Calculated properties

At the rev-vdW-DF2 level, NH3 adsorbed on Ir(211) precovered with 1.6 (MeCp) per nm² (1.82 nm² cell) shows a minimum adsorbate–surface N–Ir distance of 2.15 angstrom and a longest intra-adsorbate N-H bond length of 1.03 angstrom.